First-principles data

Formula	Symmetry	Functional	Result
Sc6In2BO	Fm-3m, no. 225	r2SCAN meta-GGA	2p-projected electron count per B site in the occupied bands 2.8; normalized first moment of the occupied B 2p projected density of states about EF -1.87 eV; 2p-projected electron count per O site in the occupied bands 5.0; normalized first moment of the occupied O 2p projected density of states about EF -6.56 eV
MgTaF6	C2/m	r2SCAN meta-GGA	theoretical density 4.57 g/cm3
La3PtNTe	P21/m	HSE06 hybrid DFT	calculated electronic band gap 0.00 eV
Tl3BiPa2O9	P-3m1, no. 164	HSE06 hybrid DFT	calculated electronic band gap 2.11 eV
NbFeNi4	F-43m, no. 216	r2SCAN meta-GGA	dNN(Ni–Ni) 2.32 Å; closest Fe–Ni contact distance 2.73 Å; closest Nb–Ni contact distance 2.73 Å
Li4Cu3Cr3Te2O16	P1, no. 1	r2SCAN+U	V/N 10.2 Å3/atom
Li2LaInO4	I-42m, no. 121	r2SCAN meta-GGA	in-plane (ab) electron effective mass 0.66 m0; me* along c 0.40 m0
La6Zn2Al	Immm, no. 71	r2SCAN meta-GGA	mean atoms-in-molecules (AIM) charge on La 0.71 e; mean atoms-in-molecules (AIM) charge on Zn -1.24 e; mean atoms-in-molecules (AIM) charge on Al -1.77 e